According to r2SCAN on r2SCAN+rVV10 geometries, a free-standing (001) film of 6 cation layers cut from polar orthorhombic (Pca21) Hf0.5Zr0.5O2 (polar axis c, Hf and Zr in alternate planes, 1×2 cell, with 2 × (OH⁻ added on the positive face and H⁺ added on the negative face), doped with 2 Sm for Hf and 1 O vacancy per 53 Å² cell, dopants in the outermost cation layer at the polarization's negative face) (remark: not checked against measurements; includes a lasting rearrangement of the host) has a solution energy of Sm taking up bixbyite Sm2O3 and giving off monoclinic HfO2 of -0.485 eV per Sm.